Calculated properties

Formula	Space group	System	Theory	Remark	Result
monoclinic zirconia	P2$_1$/c, no. 14	Os replacing Zr, charge 0, spin 1, about C1 symmetry, nucleus: Zr with 7 O at 2.05 to 2.26 Å, 3.19 Å from the atom with the most spin	DD-PBE0 on HSE06 geometries	not checked against measurements	quadrupole coupling eQVzz/h of ⁹¹Zr -21.8 MHz
ordered Hf$_{0.5}$Zr$_{0.5}$O$_2$	Pc, no. 7	Ga–C defect pair (Ga$_{Hf}$–C$_{O}$), polar orthorhombic phase, Hf and Zr in alternate (001) planes, charge 0, spin 1/2, on the O site with 2 Hf and 1 Zr at a mean 2.11 Å, about C1 symmetry, nucleus: Zr with 7 O at 2.08 to 2.24 Å, 3.1 Å from the atom with the most spin	PBEsol on HSE06 geometries	this charge is never the stable one	quadrupole coupling eQVzz/h of ⁹¹Zr -34.9 MHz; net spin on the atom (in its Voronoi cell) 0.014 electrons